DFT results

Q: What does DD-r2SCANH with spin-orbit coupling give for CaSb4O8 (P-1)?
A: The excess of the smallest direct bandgap over the fundamental bandgap at the DD-r2SCANH level is 0.26 eV.

Task: estimate the r2SCAN meta-GGA result for CaAs2O6 (P63/mcm).
Answer: calculated bandgap energy 4.4 eV

Task: estimate the r2SCAN meta-GGA result for orthorhombic HfRhGe (Pnma).
Answer: ΔEf -0.9 eV atom⁻¹

Q: What does r2SCAN meta-GGA give for tetragonal GdTl (P4/mmm)?
A: The minimum swap energy ΔE_swap over pairs of unlike atoms is 2.06 eV.

Task: estimate the the study of adsorption in HSE06 (starting from r2SCAN's structures) result for the (110) face of tetragonal TiSnO4 (P-42_1m) (slab: large).
Answer: energy of adsorption of CO from the Heyd–Scuseria–Ernzerhof (HSE06) functional -0.44 eV

Task: estimate the DD-r2SCANH with spin-orbit coupling result for Bi7In8GaO24 (P1).
Answer: calculated bandgap energy 4.1 eV

Task: estimate the r2SCAN meta-GGA result for monoclinic SnNb2O6 (C2/c).
Answer: calculated density 5.67 g/cc, E_hull (compound itself excluded from the hull) -29 meV per atom and E_coh 6.27 eV atom⁻¹

Q: What does r2SCAN meta-GGA give for monoclinic Sr4Ir3O10 (P2_1/c)?
A: The bulk modulus B0 is 115 GPa.

Q: What does r2SCAN+rVV10 give for monoclinic Sc5HfN4 (C2/m)?
A: The rigidity modulus is 111 GPa and the Young modulus is 270 GPa.

Q: What does HSE06 hybrid DFT give for monoclinic ordered Ta0.5Nb0.5O2 (C2/m)?
A: The calculated min. direct gap is 0.71 eV.

Task: estimate the r2SCAN meta-GGA result for cubic U2Ni21B6 (Fm-3m) (remark: the magnetic order is undecided).
Answer: largest atom-resolved magnetic moment 0.48 Bohr magnetons, magnetization 0.03 T, magnitude of the spin polarization at the Fermi level 7 % and E(lowest non-FM order) − E(FM) 2 meV per magnetic atom

Task: estimate the G₀W₀@r2SCAN result for YPS4 (P-1) (gap: G0W0).
Answer: calculated Eg^dir (G0W0, no excitonic effects) 3.69 eV

Task: estimate the r2SCAN meta-GGA result for cubic HoPtBi (F-43m).
Answer: calculated density 12.73 g/cc, E_hull (compound itself excluded from the hull) -186 meV per atom and density of states at the Fermi level 0.02 per eV per atom

Q: What does r2SCAN meta-GGA give for K2Cu2ThS4 (C2/m) (remark: no self-trapped carrier was found)?
A: The self-trapped hole (STH) binding energy is 0.00 eV.

Q: What does DFT (PBEsol) give for monoclinic W11Cr5 (Pm)?
A: The rigidity modulus is 142 GPa and the Young modulus is 368 GPa.

Task: estimate the r2SCAN meta-GGA result for monoclinic Tm2V3Ge4 (P2_1/c).
Answer: average volume per atom 17 Å3/atom